First-principles data

Crystal  Symmetry  Method  Remark  Result
C8H8N4O2S  No. 9  r2SCAN+rVV10 shifted to the HSE06 gap  -  refractive index at 589 nm (nearly perpendicular to the ab plane) 1.63; refractive index at 589 nm (along b) 1.82; refractive index at 589 nm (at 6° from a) 1.93
ordered VSe0.5S1.5  No. 6  r2SCAN+rVV10  -  shear modulus 24.7 GPa; Young's modulus 62.1 GPa; Poisson ratio 0.26; density 4.19 g/cm³; hydrostatic bulk modulus 34.1 GPa; universal anisotropy index 2.4
CoYb2H5  No. 107  HSE06  -  calculated least direct gap 1.16 eV
AgMg4Ba  No. 51  r²SCAN  -  interband ε2 (0.5 eV) 76; interband ε2 (0.75 eV) 46; interband ε2 (1 eV) 31; interband ε2 (1.25 eV) 23; interband ε2 (1.5 eV) 20; interband ε2 (2 eV) 16
Pt3Ir2Rh4  No. 12  HSE06  -  calculated band gap 0.00 eV
RuHf2Si2  No. 127  r²SCAN  metallic, and in good metals electrons carry most of the heat  bulk over shear modulus 1.91; longitudinal sound speed 5.52 km/s; transverse sound speed 3.06 km/s; mean sound speed 3.41 km/s; Debye temperature 402 K; minimum lattice thermal conductivity 1.0 W/(m K)
Cr2FeBaO8  No. 12  r2SCAN+U  -  electron density of states mass 1.1 m_e; effective density of conduction states at 300 K 3.1e+19 per cm³; distance to the next conduction band of its spin 0.21 eV; distance to the conduction bottom of the other spin 0.32 eV; hole mass 4.3 m_e; hole density of states mass 5.7 m_e
Ru4Ca3Ge4  No. 217  r²SCAN  -  field gradient Vzz (Ca) -5.91 ×10²¹ V/m²; field gradient's asymmetry (Ca) 0.00; quadrupole coupling size (Ca) 5.83 MHz; highest NQR line (Ca) 1.25 MHz; field gradient Vzz (Ru) -4.40 ×10²¹ V/m²; field gradient's asymmetry (Ru) 0.00
Rh4ZrCa3  No. 123  r²SCAN  -  permittivity at 633 nm (ε1) -6.0; permittivity at 633 nm (ε2) 11
ZnAuCe  No. 62  r²SCAN  -  states at the Fermi level 0.58 per eV per atom
VTa2S6  No. 8  r2SCAN+rVV10  -  electrons per atom (filled shells, Ta 5d) 3.7; electrons per atom (filled shells, V 3d) 3.8; band centre from the valence band top (filled shells, V 3d) -1.79 eV; electrons per atom (filled shells, S 3p) 4.4; band centre from the valence band top (filled shells, S 3p) -2.90 eV
ScEuSb  No. 139  r2SCAN+U  -  mean spins with what they induce (Eu) 8.06 μB
KPO3NH3  No. 14  r²SCAN  -  r2SCAN gap without the coupling 5.39 eV
CaMnSb2  P4/nmm  r2SCAN+rVV10  -  mean Bader basin volume (Ca) 14.8 Å³; mean Bader basin volume (Mn) 15.8 Å³; mean Bader basin volume (Sb) 35.9 Å³
Hf5Zn  P4/mmm  r²SCAN  -  permittivity at 633 nm (ε1) -0.79; permittivity at 633 nm (ε2) 17
V3O2Te4  No. 12  r2SCAN+rVV10  -  bulk modulus 29 GPa
ordered Hf0.5Zr1.5Sn  No. 115  r²SCAN  -  mean Bader basin volume (Hf) 19.9 Å³; mean Bader basin volume (Zr) 18.1 Å³; mean Bader basin volume (Sn) 31.5 Å³
C5H10N2O5  C2/c  r2SCAN+rVV10  -  nearest neighbours (H–N) 1.01 Å; nearest neighbours (H–O) 1.02 Å; nearest neighbours (C–H) 1.09 Å; nearest neighbours (C–O) 1.22 Å
UAuRbSe3  No. 63  HSE06  -  calculated least direct gap 2.11 eV
Ga9Rh2Ca3  No. 71  r²SCAN  -  states at the Fermi level 0.44 per eV per atom
Al3Ir2NiZrHf2  No. 38  r²SCAN  -  bulk modulus 173 GPa
LuAgC2O6  No. 15  r²SCAN  -  nearest neighbours (C–O) 1.25 Å; nearest neighbours (Lu–O) 2.19 Å; nearest neighbours (Ag–O) 2.23 Å
RuNiZr2Sb2  No. 122  r²SCAN  -  hole mass (in the ab plane) 0.77 m_e; hole mass (along c) 0.73 m_e
LuRuGe  Pnma  r²SCAN  -  nearest neighbours (Ru–Ge) 2.50 Å; nearest neighbours (Lu–Ru) 2.89 Å
Ga5RhSc3  No. 38  r²SCAN  -  states at the Fermi level 0.35 per eV per atom
Rh12Ce4Si  No. 229  r²SCAN  -  elastic constant (C11) 249 GPa; elastic constant (C12) 151 GPa; elastic constant (C44) 30.0 GPa
Al7PdSr2  No. 115  r²SCAN  -  unscreened plasma energy of free electrons 4.38 eV; least unscreened plasma energy over polarisations 2.91 eV; lowest plasmon 12.87 eV; plasmonic quality −ε1/ε2 at 633 nm 0.02; sunlight absorbed by an opaque piece 40 %; daylight through a 10 nm film 18 %
MoCrNiRh  Pmmm  r²SCAN  -  magnetisation 0.24 T; spin polarisation at Fermi level -11 %
ReCsCl2F6  No. 14  r²SCAN  -  field gradient Vzz (Cs) -6.71 ×10²¹ V/m²; field gradient's asymmetry (Cs) 0.63; quadrupole coupling size (Cs) 0.556 MHz; highest NQR line (Cs) 0.114 MHz; field gradient Vzz (Re) -30.5 ×10²¹ V/m²; field gradient's asymmetry (Re) 0.29
CaLaY2  R-3m  r²SCAN  -  colour CIELAB (L*) 83; colour CIELAB (a*) 1; colour CIELAB (b*) -1; colour CIELAB (C*) 2
AlPd6Ge  No. 123  r²SCAN  -  interband ε2 (0.5 eV) 30; interband ε2 (0.75 eV) 35; interband ε2 (1 eV) 31; interband ε2 (1.25 eV) 38; interband ε2 (1.5 eV) 39; interband ε2 (2 eV) 36
CoGe4  No. 152  r²SCAN  -  mean interband ε2 from 800 to 2500 nm 36